* gas-phase DEA reaction MoCl(CO)4 + e⁻ → Mo(CO)4 + Cl⁻: PBE0-D3(BJ)//ωB97X-D3(BJ) (remark: not checked against measurements) thermochemical threshold Eth(0 K) -0.46 eV
* reaction AlCpI* → Al(Cp)* + I* on Al-terminated θ-CuAl2(001): RPBE//rev-vdW-DF2 (remark: the saddle has no imaginary mode on a rigid slab) ETS − EIS, with the adsorbed reactant as initial state 0.68 eV
* initially clean diamond(100)-(2×1) with symmetric dimers after adsorption of 15.8 O atoms per nm², removal of one surface atom as CO2(g), lateral cell area of 1.01 nm²: rev-vdW-DF2//r²SCAN+rVV10 (remark: not checked against measurements; a rebuilt layer, which a real surface needn't reach; an upper bound; r2SCAN+rVV10's magnetism here may be an artefact) E_removal (easiest site found, any ligands from the surface) 3.31 eV
* amorphous InGaZnO4 with a low mass density of 5.53 g cm⁻³, Zn atom (bonded to 4 O at 1.93 to 2.09 Å), no defects, quench #8: r²SCAN with semicore states (remark: such values missed their lab check; a learned potential made the glass) nuclear quadrupole coupling constant C_Q of ⁶⁷Zn 29.9 MHz
* intralayer interstitial Cu_i in unsupported monolayer InSe: rev-vdW-DF2 (remark: a shallow level, mostly set by the cell's size; depends on the cell's size; the same atoms are lower as another defect; its spin or shape changed in this method; such values missed their lab check) donor level (+/0) above Ev 1.09 eV, donor level (+/0) below Ec 0.37 eV, Fermi-level position of the +1/0 charge-state transition, with the vacuum level as zero -5.06 eV
* PH3 on pristine rutile-type SnO2(110), molecularly adsorbed at 0.78 per nm²: RPBE-D3//r²SCAN+rVV10 (remark: not checked against measurements; electrons probably enter the slab's conduction band, so it's sensitive to the cell and method; a lower structure may have been missed; depends on the slab's thickness) adsorption energy, negative when adsorption is favourable -1.14 eV
* amorphous In-Ga-Zn-O (In:Ga:Zn = 1:3:2), O atom (bonded to 2 Ga and 1 Zn; 3.59 Å from the defect) at an O vacancy (charge +2; the missing O was bonded to 1 In, 1 Ga and 1 Zn; nearest metals In at 2.2 Å, Ga at 2.5 Å, Zn at 2.7 Å, Zn at 3.0 Å and Ga at 3.8 Å): LAK on r²SCAN geometries (remark: such values missed their lab check; a learned potential made the glass; includes a lasting rearrangement of the glass) C_Q(¹⁷O) 6.03 MHz
* scission of surface-bound Ti(NH2)Br4 into surface-bound TiBr4 and NH2 on the N/Ti termination of TiN(100): harmonic transition-state theory on r²SCAN+rVV10//rev-vdW-DF2 (remark: the same calculation in rev-vdW-DF2 missed its lab check on barriers) log10 of the forward rate coefficient in s⁻¹ at 200 °C 0.0, log10 of the forward rate coefficient in s⁻¹ at 300 °C 2.2, log10 of the forward rate coefficient in s⁻¹ at 400 °C 3.8, log10 of the reverse rate coefficient in s⁻¹ per surface site at 300 °C, for unit coverages of the reacting species 1.1
* gas-phase ion-pair formation e⁻ + SiH(NsBu2) → Si(NsBu2)⁺ + H⁻ + e⁻: r²SCAN-D4//ωB97X-D3(BJ) (remark: not checked against measurements) thermochemical threshold Eth(0 K) 8.29 eV
* lone Ti adatom at a step of Cu(100) whose edge runs along a close-packed row: transition-state theory on r²SCAN+rVV10 (remark: this method missed its lab check on barriers) single-path hop rate of a step-attached adatom along the step foot at 25 °C 2.2e+08 s⁻¹, single-path hop rate of a step-attached adatom along the step foot at 100 °C 1.5e+09 s⁻¹, single-path hop rate of a step-attached adatom along the step foot at 250 °C 1.3e+10 s⁻¹, single-path hop rate of a step-attached adatom along the step foot at 400 °C 4.3e+10 s⁻¹
* methylated a-SiO2 representing SiOCH, with surface densities of 2.8 nm⁻² for Si-CH3 and 1.4 nm⁻² for OH, reaction O-H* + Ru(dmpd)2 → O-Ru(dmpd)* + Hdmpd (Ru(dmpd)2 = bis(2,4-dimethylpentadienyl)ruthenium) at a full inhibitor layer of acetic acid (bound by AcOH + OH* → C2H3O2* + H2O; 0.7 per nm²), lateral cell area: 1.45 nm²: HSE06-D3(BJ)//r²SCAN+rVV10 (remark: not checked against measurements; a higher saddle may lie on the way; from a constrained structure, not a true saddle; one patch of a glass that a learned potential made; the slab may have a lower form; the true top may be higher) transition-state energy relative to the separated reactants 2.00 eV, surface reaction barrier starting from the adsorbed state 2.72 eV, change in transition-state energy on inhibition, inhibited minus uninhibited, most favourable site on each surface 1.64 eV
* corundum (aluminum(III) oxide), C–C complex (C_{Al}–C_{O}), charge -1, C1 symmetry, local vibrational mode: the 2nd highest of 3: PBEsol at r²SCAN's lattice (remark: its lab check passed, but had no case like this) ν_harm 945 1/cm